Simulation summary

[DFT (PBEsol)] hexagonal MgAu (space group P63/mmc): D(E) averaged from about 0.2 eV below to about 0.2 eV above EF = 0.291 states/eV per atom, avg. Fermi velocity vF = 10.24 10⁵ m/s
[DFT (PBE)] monoclinic ordered Ti0.5Zr0.5Te2 (space group P2/m): D(E) averaged from about 0.2 eV below to about 0.2 eV above EF = 0.364 states/eV per atom